We ran LDA on a neutral Al_{In} center in In2AlN3 [No. 44] (30-atom supercell, referenced to the pure elements) (remark: doubtful: it includes the strain energy of another functional's geometry) and found that its formation energy is -2.68 eV.

We ran optB86b-vdW on a neutral Vac_{O} center (site 2 of 3) in Hf3TiO8 [No. 21] (36-atom supercell, referenced to the pure elements) (remark: doubtful: it includes the strain energy of another functional's geometry) and found that its formation energy is 7.00 eV.

We ran MACE-MPA-0 (machine-learned potential) on a neutral Cd interstitial in Cd3HgZn4Se8 [R3m] (32-atom cell, from the pure elements) and found that its formation energy is 1.41 eV.

We ran LDA on a neutral Va_{Mo} center in V2MoRu [No. 225] (32-atom supercell, referenced to the pure elements) (remark: doubtful: it includes the strain energy of another functional's geometry) and found that its formation energy is 2.75 eV.

We ran PBEsol on a neutral Vac_{O} center (next to 3 Sn) in Sn3SiO8 [No. 148] (24-atom supercell, referenced to the pure elements) and found that its formation energy is 2.91 eV.

We ran PBE+D3(BJ) on a neutral Vac_{In} center (site 1 of 3) in In3GaTeSe3 [No. 156] (32-atom supercell, referenced to the pure elements) (remark: doubtful) and found that its formation energy is 2.34 eV.

When a neutral Vac_{Al} center (next to 1 As and 3 P) in In2Al2PAs3 [No. 160] (32-atom supercell, referenced to the pure elements) is calculated with LDA, the formation energy is 3.46 eV.

We ran LDA on a neutral Vac_{O} center (next to 1 Si and 1 Ti) in TiSi2O6 [No. 21] (36-atom supercell, referenced to the pure elements) (remark: doubtful: it includes the strain energy of another functional's geometry) and found that its formation energy is 6.27 eV.

When a neutral Vac_{Ge} center in Sn3Ge [No. 115] ((001) biaxial strain ε = -1.6%, 32-atom cell, Ge-rich limit) is calculated with PBE, the formation energy is 1.29 eV.

We ran PBE on a neutral Ta_{i} center in Ba2LaTaO6 [No. 148] (30-atom supercell, referenced to the pure elements) and found that its formation energy is 5.88 eV.

We ran r2SCAN on a neutral Cu_{As} center in EuCuAs [No. 194] (24-atom supercell, referenced to the pure elements) (remark: doubtful: it includes the strain energy of another functional's geometry) and found that its formation energy is 3.07 eV.

We ran PBE on a neutral Si vacancy (9-fold site) in PtCo2Si6 [Immm] (36-atom cell, from the pure elements) and found that its formation energy is 1.47 eV.

When a neutral Vac_{O} center (site 3 of 4) in La2ReO5 [No. 85] (32-atom supercell, referenced to the pure elements) is calculated with MACE-MPA-0 (machine-learned potential), the formation energy is 4.51 eV.

When a neutral Ga interstitial in Ga3AlN4 [P3m1] (32-atom cell, from the pure elements) is calculated with revPBE+D3 (remark: doubtful: it includes the strain energy of another functional's geometry), the formation energy is 9.44 eV.

When a neutral N_{i} center in Co3In2S2 [No. 166] (28-atom supercell, referenced to the pure elements) is calculated with PET-OMat-S (machine-learned potential), the formation energy is 1.43 eV.

When a neutral In_{P} center (next to 3 Ga and 1 In) in InGaP2 [No. 156] (36-atom supercell, referenced to the pure elements) is calculated with WC (remark: doubtful: it includes the strain energy of another functional's geometry), the formation energy is 2.38 eV.

When a neutral Vac_{Mo} center (next to 6 Se) in WMoS2Se2 [No. 156] (36-atom supercell, referenced to the pure elements) is calculated with PBE+D3(BJ), the formation energy is 5.30 eV.

We ran PBEsol on a neutral Vac_{Hf} center (site 2 of 2) in Hf2GeSiO8 [No. 82] (24-atom supercell, referenced to the pure elements) and found that its formation energy is 17.92 eV.

We ran PET-MAD-S 1.6 (machine-learned potential) on a neutral Ga_{S} center in Ga4Se3S [No. 156] (32-atom supercell, referenced to the pure elements) (remark: doubtful: it includes the strain energy of another functional's geometry) and found that its formation energy is 3.43 eV.

When a neutral Vac_{Sb} center in GeBiSbTe4 [No. 160] (28-atom supercell, referenced to the pure elements) is calculated with PET-MAD-S 1.6 (machine-learned potential) (remark: doubtful: it includes the strain energy of another functional's geometry), the formation energy is 0.77 eV.

When a neutral C_{i} center in cubic ReO3 (32-atom supercell, Re-rich conditions) is calculated with PET-OMat-S (machine-learned potential), the formation energy is 3.06 eV.

We ran MACE-MPA-0+D3(BJ) (machine-learned potential) on a neutral Te vacancy in MoWS2Te2 [P-6m2] (under -0.75% of biaxial strain in the (0001) plane (on the ordered crystal's own axes), 24-atom cell, from the pure elements) and found that its formation energy is 1.68 eV.

When a neutral Vac_{O} center in anatase TiO2 [No. 141] (30-atom supercell, O-rich conditions) is calculated with SevenNet-l3i5 (machine-learned potential), the formation energy is 4.53 eV.

We ran r2SCAN+rVV10 on a neutral H_{i} center in phoenicochroite (CrPb2O5) (32-atom supercell, referenced to the pure elements) (remark: doubtful: it includes the strain energy of another functional's geometry) and found that its formation energy is 0.07 eV.

We ran MACE-MPA-0 (machine-learned potential) on a neutral Zr_{Hf} center in HfZrCN [No. 160] (28-atom supercell, referenced to the pure elements) and found that its formation energy is 0.23 eV.

When a neutral Vac_{Si} center (site 2 of 6) in Ti2TaNbSi8 [No. 8] (24-atom supercell, referenced to the pure elements) is calculated with LDA (remark: doubtful: it includes the strain energy of another functional's geometry), the formation energy is 0.19 eV.

We ran rSCAN on a neutral Vac_{N} center (site 1 of 4) in Ge3Si3N8 [No. 5] (28-atom supercell, referenced to the pure elements) (remark: doubtful: it includes the strain energy of another functional's geometry) and found that its formation energy is 3.62 eV.

We ran PBEsol on a neutral Vac_{Sn} center (site 2 of 2) in Sn3N4 [No. 159] (28-atom supercell, N-rich conditions) and found that its formation energy is 9.00 eV.

When a neutral Vac_{O} center (site 4 of 6) in Mg3MnZn2O6 [No. 156] (36-atom supercell, referenced to the pure elements) is calculated with PBEsol (remark: not the ground state), the formation energy is 3.84 eV.

We ran PET-OMAD-S (machine-learned potential) on a neutral Vac_{Zr} center in ZrN [No. 194] (36-atom supercell, Zr-rich conditions) and found that its formation energy is 5.22 eV.

We ran PBEsol on a neutral Y-on-In antisite in YScInN3 [P3m1] (24-atom cell, from the pure elements) and found that its formation energy is -3.77 eV.

We ran SevenNet-0 (machine-learned potential) on a neutral O_{i} center in Pd (27-atom supercell, referenced to the pure elements) and found that its formation energy is 0.71 eV.